Computed values

compound & space group & case & method & remark & result \\
\hline
gas-phase reaction Si(CH3)3(NHSi(CH3)3) + C6H5OH → Si(CH3)3(OC6H5) + Si(CH3)3(NH2) & - & second reactant: a molecular model of a phenolic hydroxyl; surface modeled: an oxidised carbon mask, or a resist & r²SCAN-D4//ωB97X-D3(BJ) & not checked against measurements; part of the path wasn't followed, so the barrier may be higher & activation enthalpy at 298 K (from separated reactants, singlet path) 71.9 kJ/mol \\
gas-phase dissociative ionization e⁻ + ZrCl(NMe2) → Zr(NMe2) + Cl⁺ + 2 e⁻ & - & - & B2GP-PLYP-D3(BJ)//ωB97X-D3(BJ) & not checked against measurements; a ground state's spin is unsure & thermochemical threshold energy at 0 K 18.15 eV \\
surface step H$_2$O* + Cl* → HCl* + OH* on δ-Ni$_2$Si(100) terminated by Ni, with Miller indices referred to axes b < a < c & - & - & harmonic transition-state theory on RPBE//rev-vdW-DF2 & a lower minimum lies just before the saddle & log10 of the forward rate constant in s⁻¹ (200 °C, per site at unit coverages) 4.3; log10 of the forward rate constant in s⁻¹ (300 °C, per site at unit coverages) 5.5; log10 of the forward rate constant in s⁻¹ (400 °C, per site at unit coverages) 6.4 \\
beta-Ga2O3 & C2/m & C on O's site next to F on O's site, charge 0, spin 1/2, on the O site with 3 Ga at a mean 1.91 Å and the O site with 3 Ga at a mean 1.87 Å, about C1 symmetry, nucleus: F with 2 Ga at 1.89 to 2.14 Å, part of the defect, 2.99 Å from the atom with the most spin & hybrid DFT (HSE06) & this charge is never the stable one; in a test radical the isotropic part was over 25% off the all-electron value & principal ¹⁹F hyperfine value (smallest in size) 4.60 MHz; principal ¹⁹F hyperfine value (middle in size) 5.87 MHz; principal ¹⁹F hyperfine value (largest in size) 28.4 MHz; core-polarization part of the isotropic ¹⁹F hyperfine coupling -3.09 MHz \\
Mo(110), with half a layer of O in threefold hollows (2×1), after adsorbing 14.3 Cl per nm² & - & 1.12 nm² cell & r²SCAN+rVV10 & a rebuilt layer, which a real surface needn't reach & mean Bader charge before the modification (surface Mo bonded to 1 Cl of the added atoms) 0.51 e; mean Bader charge after the modification (surface Mo bonded to 1 Cl of the added atoms) 0.87 e; mean length of the intact back bonds to Mo, O before the modification (surface Mo bonded to 1 Cl of the added atoms) 2.565 Å; mean length of the intact back bonds to Mo, O after the modification (surface Mo bonded to 1 Cl of the added atoms) 2.622 Å \\
surface reaction CHCHC(CHC)CHCH(ads) + O(ads) → CHCHC(CHC)CHC(ads) + OH(ads) on Co(0001) & - & - & harmonic transition-state theory on r²SCAN+rVV10//rev-vdW-DF2 & the same calculation in rev-vdW-DF2 missed its lab check on barriers; its magnetic state may differ from rev-vdW-DF2's & log10 of the forward rate constant in s⁻¹ (200 °C, per site at unit coverages) 0.7; log10 of the forward rate constant in s⁻¹ (300 °C, per site at unit coverages) 2.9; log10 of the forward rate constant in s⁻¹ (400 °C, per site at unit coverages) 4.4; log10 of the backward rate constant in s⁻¹ (300 °C, per site at unit coverages) 4.6 \\
S substituting for Co at the coincidence interface of Si-terminated CoSi2(111) with bcc Ta(110) & - & substituting on the most compressed Co site, one solute atom per 1.22 nm², matched at 5:8 surface cells, rotated by 24.7°, Ta strained by 0.5% and -1.5% & DFT (r2SCAN) & not checked against measurements; an idealized interface, with no sites tried inside the Ta & segregation energy from a substitutional site in bulk CoSi2 (negative if bound) 1.03 eV \\
gas-phase reaction [Pb(NEtMe)2]2 → 2 Pb(NEtMe)2 & - & - & a collision-limit estimate on PBE0-D3(BJ) & not checked against measurements & log10 of an upper bound on the high-pressure rate constant in s⁻¹ (200 °C) 5.5; log10 of an upper bound on the high-pressure rate constant in s⁻¹ (300 °C) 8.0; log10 of an upper bound on the high-pressure rate constant in s⁻¹ (400 °C) 9.8 \\
the reaction CH3C(N)(O)N* → CH3C(N)N* + O* on Cu(111) & - & - & harmonic transition-state theory on r²SCAN+rVV10//rev-vdW-DF2 & the same calculation in rev-vdW-DF2 missed its lab check on barriers & log10 of the forward rate constant in s⁻¹ (200 °C) 12.0; log10 of the forward rate constant in s⁻¹ (300 °C) 12.2; log10 of the forward rate constant in s⁻¹ (400 °C) 12.3; log10 of the backward rate constant in s⁻¹ (300 °C, per site at unit coverages) -1.1 \\
CaPd$_3$O$_4$ & Pm-3n & r2SCAN structure & DFT-PBEsol & it has a gap, or nearly one, in some functional, so may be no metal & product ρλ of resistivity and mean free path (constant mean free path) 90.4 ×10⁻¹⁶ Ω m² \\
ZrCo$_6$Ge$_6$ & P6/mmm & r2SCAN structure & r²SCAN+SOC & - & mean Fermi velocity 3.71 ×10⁵ m/s \\
an isolated pair of neutral Se and Sb atoms & - & lowest electronic state found, relative to the separate atoms & scalar-relativistic LDA & not checked against measurements & interaction energy (2.2 Å apart) -4.264 eV \\
amorphous indium-gallium oxide (1:1 In:Ga) & - & O atom (bonded to 3 In and 1 Ga at 2.12 to 2.27 Å), defect-free, quenched sample 2 & HSE06 on r²SCAN geometries & such values missed their lab check; a learned potential made the glass & quadrupole coupling C_Q of ¹⁷O -2.61 MHz \\
gaseous Se(OH)(OEt) & - & name: ethoxo(hydroxo)selenium & binary-encounter-Bethe (BEB) theory on Hartree-Fock orbitals with an ωB97M-V threshold & not checked against measurements & electron-impact ionization rate coefficient (Maxwellian electrons, kT = 2 eV) 3.6e-16 m³/s; electron-impact ionization rate coefficient (Maxwellian electrons, kT = 3 eV) 2.5e-15 m³/s; electron-impact ionization rate coefficient (Maxwellian electrons, kT = 5 eV) 1.5e-14 m³/s; electron-impact ionization rate coefficient (Maxwellian electrons, kT = 10 eV) 7.9e-14 m³/s \\
aqueous HO$_2$⁻ etch step that breaks the Ge-Si bond of the SiGe model cluster GeH$_2$(SiH$_3$)-SiH$_3$ but not the etchant's O-O bond & - & 3 further explicit waters, etchant at 1 mol/L, direct path with no adduct & ωB97M-V/SMD//B3LYP-D4 & this method missed its lab check & electronic energy of the reactant complex relative to the separated reactants -22.8 kJ/mol; electronic energy of the intermediate relative to the separated reactants (with the bond broken and a new group on the center) 64.6 kJ/mol; electronic energy of the second transition state relative to the separated reactants (H transfer) 77.1 kJ/mol; electronic energy of the product complex relative to the separated reactants -14.4 kJ/mol \\
Ga$_{0.75}$Sc$_{0.25}$N (wurtzite), La content 12.5% of cation sites & - & stress-free, one quasi-random Ga30Sc12La6N48 cell, uniform polarization reversal through the layered hexagonal structure & DFT (LDA) & the same calculation in r2SCAN+rVV10 missed its lab check; real films switch at far lower fields & intrinsic coercive field from the path's steepest slope (forward) 19.8 MV/cm; intrinsic coercive field from the path's steepest slope (backward) 21.0 MV/cm \\